DFT results

We ran PBEsol on Ag₃TlTiS₄ in P4̄3m, No. 215 and found that its E_form is -0.56 eV atom⁻¹.
We ran PBEsol on Sr₂CoO₂ClI in I4mm, No. 107 and found that its E_form is -2.00 eV atom⁻¹.
We ran LAK on Zn₃BeN₂O in P4/mmm, No. 123 and found that its E_form is -0.56 eV atom⁻¹.
We ran MS-B86bl on WCrFe in Imma, No. 74 and found that its E_form is 0.11 eV atom⁻¹.
We ran MACE-MPA-0 (machine-learned potential) on CaRhFeP2 in I-4m2 and found that its E_form is -0.89 eV atom⁻¹.
When SrNbF6 in Fm-3m is calculated with MS1, the E_form is -3.31 eV atom⁻¹.
When NbSn2 in Fddd is calculated with optB88-vdW (remark: doubtful: it includes the strain energy of another functional's geometry), the E_form is -0.13 eV atom⁻¹.
When Pb2Sn2S3Se in R-3m is calculated with r2SCAN, the E_form is -0.54 eV atom⁻¹.
We ran rSCAN on Hf₂ZrSiC₄ in P3m1, No. 156 (P3m1 order with 10% unlike pairs) (remark: doubtful: it includes the strain energy of another functional's geometry) and found that its E_form is -0.34 eV atom⁻¹.
When ZrPtS₄ in I4₁md, No. 109 is calculated with PET-MAD-S 1.6 (machine-learned potential), the E_form is -0.85 eV atom⁻¹.
We ran SevenNet-0 (machine-learned potential) on Ag₄IrCu₃ in C2/m, No. 12 and found that its E_form is 0.22 eV atom⁻¹.
We ran optB88-vdW on ScTiNi in Pnma (remark: doubtful: it includes the strain energy of another functional's geometry) and found that its E_form is -0.40 eV atom⁻¹.